Simulation summary

## aqueous-phase [CrO3Cl]−, tetrahedral coordination, spin singlet
B3LYP-D4/C-PCM with 12 explicit outer waters results
average Cr–Cl bond length: 2.190 Å
mean bond length ⟨Cr–O_oxo⟩: 1.597 Å
number of hydrogen bonds donated to outer-sphere water molecules: 0.00
number of solute–outer water hydrogen bonds with the solute as acceptor: 5